We ran the bands' velocities (r2SCAN, with PBEsol's spin-orbit correction) on tetragonal La$_{5}$SnTe$_{4}$ (I4/m) and found that its unscreened plasma frequency (r2SCAN, spin-orbit corrected where applicable) is 3.71 eV.